{"compound": "B2 IrAl", "space_group": "Pm-3m", "system": "-0.75% uniaxial strain along [001]", "method": "DFT-PBEsol", "remark": "doubtful", "mean magnitude of the group velocity on the Fermi surface [10⁵ m/s]": 4.019}
{"compound": "InSeO3F", "space_group": "P-1, no. 2", "method": "DFT-r2SCAN", "mean atomic volume [Å^3/atom]": 14}
{"compound": "Mo2ZrSnS8", "space_group": "Amm2, no. 38", "method": "rVV10", "N(E) within ~0.4 eV of EF [states/eV per atom]": 0.429, "spin polarization ratio near the Fermi energy [%]": 2.91, "maximum atom-resolved spin moment [Bohr magnetons]": 0.517}
{"compound": "Mo2VReS8", "space_group": "Imm2, no. 44", "method": "optB88-vdW", "remark": "doubtful: it includes the strain energy of another functional's geometry", "formation energy from the elements [eV/atom]": -1.0}
{"compound": "Zr2VNi4Si4", "space_group": "Imm2, no. 44", "method": "DFT-PBEsol", "N(E) within ~0.4 eV of EF [states/eV per atom]": 0.607, "spin polarization ratio near the Fermi energy [%]": 11.64, "maximum atom-resolved spin moment [Bohr magnetons]": 0.686}
{"compound": "Co3PtCu4", "space_group": "P2/m, no. 10", "system": "+1.6% biaxial strain in the (001) plane", "method": "DFT-r2SCAN", "lattice parameter a [Å]": 5.368, "unit-cell edge length b [Å]": 2.663, "cell parameter along the c axis [Å]": 6.740, "ρ [g/cm^3]": 10.79, "average nearest-neighbor distance ⟨dNN⟩ [Å]": 2.483, "minimum distance from Pt to its nearest neighbors [Å]": 2.575}
{"compound": "LaAu", "space_group": "P63/mmc", "method": "RPA@r2SCAN", "formation energy from the elements [eV/atom]": -0.6}
{"compound": "ScTiRu", "space_group": "P-62m", "method": "BEEF-vdW", "remark": "doubtful: it includes the strain energy of another functional's geometry", "formation energy from the elements [eV/atom]": -0.4}